Computed values

HgAcH<sub>2</sub>F<sub>8</sub> [P-1] / DFT-r2SCAN / ΔH<sub>f</sub> -2.43 eV atom⁻¹
VY<sub>2</sub>CaO<sub>6</sub> [P1] / r²SCAN+U / ratio of bulk to shear moduli (K/G) 2.17 / P-wave velocity V<sub>P</sub> 6.84 km s⁻¹ / S-wave velocity V<sub>S</sub> 3.66 km s⁻¹ / average speed of sound 4.08 km s⁻¹ / Debye temperature θ<sub>D</sub> 517 K / glass limit of κ<sub>lat</sub> 1.4 W/(m·K)
BaPdAl2 [Cmcm] / DFT-r2SCAN / interband ε<sub>2</sub> at 3 eV 7.8 / interband ε<sub>2</sub> at 5 eV 5.1
TiKF<sub>4</sub> [Pnma] / r²SCAN+U / band gap pressure coefficient 5.4 meV/GPa / calculated change in band gap per unit volumetric strain -0.19 eV / calculated rate of change of the minimum vertical gap with the natural logarithm of volume -0.19 eV / volume dependence of the magnetic moment, ∂ln m/∂ln V 0.02 / bulk modulus −V(∂P/∂V) 35.3 GPa
Sr2NiSn6 [Amm2] / DFT-r2SCAN / calculated SOC-corrected band gap 0.00 eV
FeSeO<sub>4</sub>F [C2/c] / DFT-HSE06 / calculated smallest direct band-gap energy E<sub>g</sub>,dir 3.94 eV
LaYMg [I4mm] / DFT-r2SCAN / bare Drude plasma energy 2.72 eV / smallest principal value of unscreened ħω_p 2.19 eV / lowest-energy plasmon 10.58 eV / quasi-static Q<sub>LSPR</sub> (−ε<sub>1</sub>/ε<sub>2</sub>) at 633 nm 0.22 / solar absorptance α<sub>s</sub> (opaque) 38 % / daylight transmission at 10 nm thickness 23 %
C5H11N [P21/c] / DFT-HSE06 / calculated smallest direct band-gap energy E<sub>g</sub>,dir 5.81 eV / calculated SOC-corrected band gap 5.72 eV
CrCu<sub>6</sub>O<sub>8</sub> [Fm-3m] / DFT-HSE06 / calculated E<sub>gap</sub> 1.87 eV
CuFrH<sub>4</sub> [C2/m] / DFT-r2SCAN / calculated smallest direct band-gap energy E<sub>g</sub>,dir 1.94 eV / calculated SOC-corrected band gap 1.86 eV / calculated minimum direct band gap with spin-orbit coupling 1.94 eV
Pt<sub>4</sub>Pd<sub>3</sub>Fe [I4/mmm] / DFT-r2SCAN / Fe atomic magnetic moment μ(Fe) 3.57 Bohr magnetons / Pt atomic magnetic moment μ(Pt) 0.42 Bohr magnetons
Sn<sub>2</sub>ZnAuSr<sub>2</sub> [P-6m2] / DFT-r2SCAN / d<sub>NN</sub>(Au–Sn) 2.67 angstrom / d<sub>NN</sub>(Zn–Sn) 2.67 angstrom / d<sub>NN</sub>(Sr–Au) 3.52 angstrom